First-principles data

| Crystal | Space group | System | observed | Theory | Calculated Eg^dir [eV] |
|---|---|---|---|---|---|
| Mg2AgAlTe4 | I-42m | - | - | DFT-r2SCAN | 2.307 |
| ScInN2 | Pmmn | -3% strain along [001], no Poisson relaxation | - | mBJ | 3.163 |
| BaTa2O6 | P-31m | biaxial ε∥ = +0.8%, (0001) plane | unstrained BaTa2O6 (tetragonal, P4/mbm): band gap 3.8 eV | DFT-HSE06 | 5.867 |
| MgGeS3 | R-3 | - | - | DFT-PBEsol | 1.044 |